First-principles data

crystal  system  theory  remark  result
regular Si-O bond near the a-La2O3/a-SiO2 interface  2.7 Å into the amorphous SiO2 from interface 1, total charge 0, reaction: Si-O + a free H atom → Si• + H-O  RPBE  one path at one site in one model; an end point may not be fully relaxed; may include a change elsewhere in the stack; more than one step, with one saddle converged; the path dips below its start; no saddle lies above both ends; not checked against measurements  Ea,fwd 0.00 eV
near-interface Ga dangling bond with three N back-bonds at Si3N4/GaN(1-100)  0.7 Å into the GaN from interface 1, total charge 0, reaction: Ga• + H2 → Ga-H + H  r2SCAN meta-GGA  one path at one site in one model; a doubtful saddle; no saddle lies above both ends; not checked against measurements  Ea,fwd 1.09 eV
(001) silicon with a SiO2 overlayer  Si dangling bond (backed by three Si, a model of the Pb1 centre) near the interface, 0.6 Å into the Si from interface 2, total charge 0, reaction: Si-H + NH3 → Si-NH2 + H2  r2SCAN meta-GGA  one path at one site in one model; an end point may not be fully relaxed; more than one step, with one saddle converged; the path dips below its start; not checked against measurements  Ea,fwd 0.82 eV
host-network oxygen near the interface of a-InGaZn4O7 covered by a-Al2O3  2.1 Å into the amorphous Al2O3 from interface 2, total charge +1, reaction: O-H → H on another O, sought towards the channel's middle  r2SCAN meta-GGA  one path at one site in one model; not checked against measurements  Ea,fwd 0.15 eV
N DB with two Si back bonds and one Ga back bond near the Si3N4/Al0.25Ga0.75N interfaces on the polar faces  1.1 Å into the amorphous Si3N4 from interface 1, the metal face, (0001), of Al0.25Ga0.75N against Si3N4, total charge 0, reaction: N• + H2 → N-H + H  HSE06 hybrid DFT  one path at one site in one model; the released atom ends up bonded, not free; not checked against measurements  Ea,fwd 0.17 eV; Ea,rev 2.03 eV; energy difference between final and initial states, E_f − Ei -1.86 eV
unsaturated As bond with As, Ga and In back-bonds, one each, near the interface of Al2O3 on As-terminated In0.5Ga0.5As(001)  1.4 Å into the In0.5Ga0.5As from interface 2, the lower As-terminated (001) face of In0.5Ga0.5As against Al2O3, total charge +1, reaction: As-H + H on an anion → bare As + H2  HSE06 hybrid DFT  one path at one site in one model; the bonds that change differ from those named; more than one step, with one saddle converged; not checked against measurements  Ea,fwd 1.04 eV
ordinary C–C bond in the vicinity of the interface of SiO2 with the polar surfaces of 4H-SiC (model 4)  1.1 Å into the 4H-SiC from interface 1, the Si face, (0001), of 4H-SiC against SiO2, total charge 0, reaction: C-C + HCl → C-Cl + H-C  HISS  one path at one site in one model; more than one step, with one saddle converged; not checked against measurements  Ea,fwd 4.47 eV; Ea,rev 0.25 eV
an O vacancy near the interface of amorphous Al2O3 on amorphous In3GaZn2O8  0.6 Å into the amorphous In3GaZn2O8 from interface 2, total charge 0, reaction: the O vacancy + H2 → 2 H on its cations  RPBE  one path at one site in one model; more than one step, with one saddle converged; a lower spin state wasn't relaxed; not checked against measurements  Ea,fwd 0.52 eV
regular Si-Si bond near the SiO2/Si0.75Ge0.25(001) interface with Si0.75Ge0.25 strained to Si  1.6 Å into the Si0.75Ge0.25 from interface 1, total charge 0, reaction: Si-Si + H2 → Si-H + H-Si  HISS  one path at one site in one model; the reactants have a lower arrangement; not checked against measurements  Ea,fwd 1.87 eV; energy difference between final and initial states, E_f − Ei -0.05 eV
near-interface Si dangling bond with Si-Ge, Si-O and Si-Si back bonds in the stack of SiO2 on Si0.5Ge0.5(001) biaxially strained to match Si  0.7 Å into the Si0.5Ge0.5 from interface 2, total charge +1, reaction: among the atoms of Si-H + H on an anion, a step that breaks O-H and forms H-H  r2SCAN meta-GGA  one path at one site in one model; a more direct path may be much lower; the same calculation in HSE06 missed its lab check  Ea,fwd 0.15 eV; Ea,rev 0.09 eV
a regular Zn-O bond near the interface of amorphous Al2O3 on amorphous InGa3Zn2O8  0.5 Å into the amorphous InGa3Zn2O8 from interface 2, total charge 0, reaction: Zn-O + H2 → Zn-H + H-O  HSE06 hybrid DFT  one path at one site in one model; the H2 is bound to the site; the start is hardly a minimum; not checked against measurements  Ea,fwd 0.01 eV; energy difference between final and initial states, E_f − Ei -0.25 eV
two-Si-backed N dangling-bond trap near the Si4O5N2-on-Si(001) interface  3.7 Å into the amorphous Si4O5N2 from interface 2, total charge 0, reaction: N-H + H′2 → N-H′ + HH′  RPBE  one path at one site in one model; not checked against measurements  Ea,fwd 3.29 eV; Ea,rev 3.02 eV; energy difference between final and initial states, E_f − Ei 0.27 eV
regular Al-O bond near the a-Al2O3/a-SiO2 interface  0.6 Å into the amorphous Al2O3 from interface 1, total charge 0, reaction: Al-O + H2O → Al-OH + H-O  r2SCAN meta-GGA  one path at one site in one model; the bonds that change differ from those named; an end point may not be fully relaxed; more than one step, with one saddle converged; not checked against measurements  Ea,fwd 1.17 eV
Si3≡Si• dangling bond near the HfO2/Si(001) interface  0.7 Å into the Si from interface 2, the lower (001) face of Si against HfO2, total charge 0, reaction: Si• + H2O → Si-OH + H  HISS  one path at one site in one model; the molecule starts bonded to another atom; the released atom ends up bonded, not free; an end point may not be fully relaxed; more than one step, with one saddle converged; not checked against measurements  Ea,fwd 0.36 eV
regular Si-O bond near the interface of HfO2/SiO2 on Si(001)  1.7 Å into the amorphous SiO2 from interface 1, the upper (001) face of Si against SiO2, total charge 0, reaction: among the atoms of Si-O + H2O, a step that breaks Hf-O and O-H and forms O-H and Si-O  RPBE  one path at one site in one model; a more direct path may be much lower; not checked against measurements  Ea,fwd 2.79 eV; Ea,rev 0.46 eV
Hf2=O• dangling bond near the a-HfO2/1L WS2 interface  1.1 Å into the amorphous HfO2 from interface 2, total charge 0, reaction: O-H + H′2 → O-H′ + HH′  HSE06+D3(BJ)  one path at one site in one model; not checked against measurements  Ea,fwd 2.87 eV; Ea,rev 2.87 eV; energy difference between final and initial states, E_f − Ei 0.00 eV
regular Si-O bond near the a-HfO2/a-SiO2 interface  1.3 Å into the amorphous SiO2 from interface 1, total charge 0, reaction: Si-O + H2 → Si-H + H-O  r2SCAN+rVV10  one path at one site in one model; not checked against measurements  Ea,fwd 3.93 eV
regular Ge-O bond near the interface of GeO2 on Ge(001)  1.4 Å into the amorphous GeO2 from interface 1, total charge 0, reaction: Ge-O + HF → Ge-F + H-O  r2SCAN meta-GGA  one path at one site in one model; may include a change elsewhere in the stack; the bonds that change differ from those named; more than one step, with one saddle converged; the reactants have a lower arrangement; not checked against measurements  Ea,fwd 0.46 eV
O vacancy near the amorphous SiO2/amorphous InGaZnO4 interface (model 2)  0.4 Å into the amorphous SiO2 from interface 1, total charge +1, reaction: H in the O vacancy → the vacancy + H on a nearby anion  HISS  one path at one site in one model; an end point may not be fully relaxed; may include a change elsewhere in the stack; more than one step, with one saddle converged; not checked against measurements  Ea,fwd 2.71 eV
near-interfacial V_O in an amorphous HfO2/InGa3Zn2O8 bilayer, both layers amorphous  2.6 Å into the amorphous InGa3Zn2O8 from interface 2, total charge 0, reaction: the O vacancy + H2 → 2 H on its cations  r2SCAN+rVV10  one path at one site in one model; the H2 is bound to the site; not checked against measurements  Ea,fwd 0.38 eV; Ea,rev 1.17 eV; energy difference between final and initial states, E_f − Ei -0.78 eV
an O vacancy near the interface of orthorhombic Hf0.5Zr0.5O2(100) on amorphous SiO2  0.3 Å into the orthorhombic Hf0.5Zr0.5O2 from interface 1, total charge 0, reaction: the O vacancy + H2 → 2 H on its cations  r2SCAN+rVV10  one path at one site in one model; the bonds that change differ from those named; the reactants have a lower arrangement; not checked against measurements  Ea,fwd 0.89 eV; energy difference between final and initial states, E_f − Ei -0.81 eV
Ga dangling bond (two As and one O neighbours) near the interface of Al2O3 on Ga-terminated GaAs(001)  0.8 Å into the GaAs from interface 1, the upper cation-terminated (001) face of GaAs against Al2O3, total charge 0, reaction: Ga-H + H′2 → Ga-H′ + HH′  r2SCAN meta-GGA  one path at one site in one model; the start was held apart, and is no minimum; a doubtful saddle; no saddle lies above both ends; not checked against measurements  Ea,fwd 0.00 eV
threefold-coordinated Si atom bonded to two Si and one O, close to the Al2O3/Si(001) interface  0.6 Å into the Si from interface 1, the upper (001) face of Si against Al2O3, total charge 0, reaction: Si-H + HF → Si-F + H2  RPBE  one path at one site in one model; not checked against measurements  Ea,fwd 1.41 eV; Ea,rev 1.24 eV; energy difference between final and initial states, E_f − Ei 0.17 eV
an O vacancy near the interface of amorphous Al2O3 on bixbyite In2O3(001)  4.8 Å into the bixbyite In2O3 from interface 2, total charge 0, reaction: the O vacancy + H2 → 2 H on its cations  HSE06 hybrid DFT  one path at one site in one model; not checked against measurements  Ea,fwd 0.69 eV; Ea,rev 1.49 eV; energy difference between final and initial states, E_f − Ei -0.79 eV
near-interfacial V_O in an amorphous HfO2/InGaZn4O7 bilayer, both layers amorphous  0.9 Å into the amorphous InGaZn4O7 from interface 2, total charge +1, reaction: H in the O vacancy → the vacancy + H on a nearby anion  r2SCAN meta-GGA  one path at one site in one model; an end point may not be fully relaxed; not checked against measurements  Ea,fwd 1.11 eV; Ea,rev 1.20 eV; energy difference between final and initial states, E_f − Ei -0.10 eV
near-interface Ga dangling bond with three N back-bonds at SiO2/GaN(1-100)  0.7 Å into the GaN from interface 1, total charge 0, reaction: Ga• + H2 → Ga-H + H  r2SCAN meta-GGA  one path at one site in one model; a doubtful saddle; no saddle lies above both ends; not checked against measurements  Ea,fwd 0.94 eV
near-interface indium dangling bond (backed by two arsenic atoms and one oxygen atom) in a stack of HfO2 on indium-terminated InAs(001)  0.3 Å into the InAs from interface 1, the upper cation-terminated (001) face of InAs against HfO2, total charge 0, reaction: In-H → bare In + H in a nearby bond  r2SCAN meta-GGA  one path at one site in one model; the bonds that change differ from those named; not checked against measurements  Ea,fwd 1.38 eV; Ea,rev 0.27 eV; energy difference between final and initial states, E_f − Ei 1.12 eV
an O vacancy near the interface of amorphous ZrO2 on amorphous SiO2  5.6 Å into the amorphous ZrO2 from interface 1, total charge +1, reaction: H in the O vacancy → the vacancy + H on a nearby anion  HISS  one path at one site in one model; not checked against measurements  Ea,fwd 2.89 eV